First-principles data

cesium thallium manganese chloride (Cs2Tl2MnCl6) (C2/m)
functional: r2SCAN+U+rVV10
site moments (Mn): 4.52 μB